DFT results

Y3NiIn2Al3 (P-62m) | MACE-MPA-0 (machine-learned potential) | elastic stiffness c44 66.76 GPa | νH 0.258 | longitudinal sound velocity vl (polycrystalline) 4.943 km/s | shear sound speed (polycrystalline) 2.821 km/s | ΘD (elastic) 334.3 K
Rh2In3 (No. 164) | PET-OMat-S (machine-learned potential) | elastic stiffness c44 39.34 GPa | νH 0.323 | longitudinal sound velocity vl (polycrystalline) 4.215 km/s | shear sound speed (polycrystalline) 2.154 km/s | ΘD (elastic) 265.9 K